DFT results

| Formula | Symmetry | Method | Remark | Highest phonon wavenumber at q = 0 (without LO–TO splitting) [cm-1] |
|---|---|---|---|---|
| Ca2STe | P4/mmm | PET-OMAD-S+D3(BJ) (machine-learned potential) | without LO-TO splitting | 260 |